Calculated properties

r2SCAN+U run on Tl2CdMoF6 in Fm-3m finished: perceptual lightness L* = 38, CIELAB a* = 24, colour coordinate b* = 34, colour coordinate C* (CIELAB) = 41
r²SCAN run on AlPd5Nb in P4/mmm finished: perceptual lightness L* = 84, CIELAB a* = -5, colour coordinate b* = 1, colour coordinate C* (CIELAB) = 5
r²SCAN run on PtCrZr2 in P4/mmm finished: perceptual lightness L* = 80, CIELAB a* = -2, colour coordinate b* = 3, colour coordinate C* (CIELAB) = 4
r²SCAN run on ordered W0.75Mo0.25 in P4/mmm finished: perceptual lightness L* = 79, CIELAB a* = -1, colour coordinate b* = 2, colour coordinate C* (CIELAB) = 3
r²SCAN run on Al3Co2La5 in Cmcm finished: perceptual lightness L* = 81, CIELAB a* = -1, colour coordinate b* = 3, colour coordinate C* (CIELAB) = 3
r²SCAN run on In3Pd2Zr3 in P-62m finished: perceptual lightness L* = 78, CIELAB a* = -1, colour coordinate b* = 5, colour coordinate C* (CIELAB) = 5
r2SCAN+rVV10 run on Bi3In2La in Cmmm finished: perceptual lightness L* = 85, CIELAB a* = 1, colour coordinate b* = 1, colour coordinate C* (CIELAB) = 2
r²SCAN run on Sc3HfGeSi7 in Pmm2 finished: perceptual lightness L* = 78, CIELAB a* = 1, colour coordinate b* = 5, colour coordinate C* (CIELAB) = 5
r²SCAN run on Mg4NiRh in I422 finished: perceptual lightness L* = 78, CIELAB a* = 0.00, colour coordinate b* = 3, colour coordinate C* (CIELAB) = 3
r²SCAN run on Ir3Sc3Ge2Si in P-62m finished: perceptual lightness L* = 72, CIELAB a* = 7, colour coordinate b* = 4, colour coordinate C* (CIELAB) = 8
r²SCAN run on Zr6CO in P-31c finished: perceptual lightness L* = 78, CIELAB a* = -1, colour coordinate b* = 4, colour coordinate C* (CIELAB) = 4
r²SCAN run on BaPd5Sb2 in Immm finished: perceptual lightness L* = 75, CIELAB a* = 2, colour coordinate b* = 4, colour coordinate C* (CIELAB) = 4